According to DFT (r2SCAN), AlAs (F-43m) (in shear on (111) along [11-2], other stresses relaxed) has an Al-As bond length (most elongated bond of this type) under a shear strain of 0% of 2.457 angstrom, an Al-As bond length (most elongated bond of this type) under a shear strain of 1.4% of 2.458 angstrom, an Al-As bond length (most elongated bond of this type) under a shear strain of 3.5% of 2.458 angstrom, an Al-As bond length (most elongated bond of this type) under a shear strain of 7% of 2.461 angstrom, an Al-As bond length (most elongated bond of this type) under a shear strain of 10.5% of 2.465 angstrom and an Al-As bond length (most elongated bond of this type) under a shear strain of 14% of 2.471 angstrom.